Within r²SCAN ΔSCF on r²SCAN+rVV10 geometries, a surface Ru atom (bonded to 9 Ru, and to Cl of the adsorbate; level with the adsorbate-free surface's top heavy atom; one of 3 alike) beside reacted SiHCl3 (split into Cl2Si (on Ru), H (on Ru) and Cl (on Ru)) on uncovered (0001) face of ruthenium (adsorbed at a surface density of 0.99 × 10¹⁴ per cm²) (remark: its lab check passed, but had no case like this; other products may be lower) is found to have a BE(Ru 3d5/2) relative to the Fermi edge with single-line experimental calibration of 279.74 eV, a ruthenium 3d5/2 core-electron binding energy shift (ΔCEBE) from the same level in the substrate of -0.25 eV, an initial-state contribution to the Ru 3d5/2 core-level shift relative to the substrate peak of -0.20 eV and a final-state term of ΔEB(Ru 3d5/2) relative to the substrate peak of -0.05 eV.